DFT results

At the DFT (r2SCAN) level, interstitial Ga atom in the vicinity of the a-Al₂O₃/a-InGaZn₄O₇ interface (4.7 Å into the amorphous Al2O3 from interface 1, bonded to 5 O at charge +3, bonded to 1 Al + 2 O at charge +1) (remark: one site in one model; a metastable level in HSE06; not converged with the cell's size; the same calculation in HSE06 missed its lab check) shows a Fermi level above the amorphous InGaZn₄O₇ VBM at which charge states +2 and +1 have equal formation energy of 1.30 eV.